Simulation summary

formula  space group  system  functional  electronic DOS in a window of about ±0.2 eV centered on the Fermi energy [states/eV per atom]
In3Te2  R-3m, rhombohedral  at a pressure of 2 GPa  WC  0.336
Sb2Ga2SSe5  P-3m1, trigonal  +0.5% strain applied along the [11-20] axis  HSE06+D3(BJ)  0.096